Computed values

Nb$_3$Mo$_5$ (C2) was studied in r2SCAN, where its volume equals 16.4 Å³/atom. Zr$_3$ScAg$_4$ (I4mm) was studied in SOGGA11, where its density of states within about 0.2 eV of the Fermi level equals 0.654 states/eV per atom. Cs$_2$SnCd$_2$Te$_4$ (C2/m) was studied in PET-OMat-S (machine-learned potential), where its lowest optical phonon at the zone centre (negative if imaginary) equals 23.74 cm⁻¹. Within OFR2, Sc2GeSb (R-3m) is found to have a volume of 22.6 Å³/atom. TaNbRh$_2$Pt$_2$Zn$_2$ (C222) was studied in PBEsol, where its volume equals 14.6 Å³/atom. GeGa$_4$STe$_6$ (P$\bar{3}$m1) was studied in rVV10, where its density of states within about 0.4 eV of the Fermi level equals 0.489 states/eV per atom. Lu$_6$NbO$_{12}$ (R$\bar{3}$) was studied in HISS, where its volume equals 12.7 Å³/atom. Ga$_3$AlN$_3$P (P3m1) was studied in LDA, where its volume equals 12.8 Å³/atom.